Compound, Case, Theory, Remark, per-cell infrared absorption intensity summed over x and y in the surface plane [km/mol]
β-Si3N4(0001) covered with NH2 (6.0 nm⁻²) and NH (6.0 nm⁻²), "band of the N-H stretch of weakly hydrogen-bonded NH2 bonded to Hf and Si (mixed with the antisymmetric N-H stretch of hydrogen-bonded NH2 bonded to Hf and Si; the higher in wavenumber of 2 such; one mode per cell) at the reacting site after the step N-H* + HfI4 → N-HfI3* + HI, 1.5 nm² per periodic cell", PBEsol, "not checked against measurements; the product may have lower forms; rough, from few k-points", 89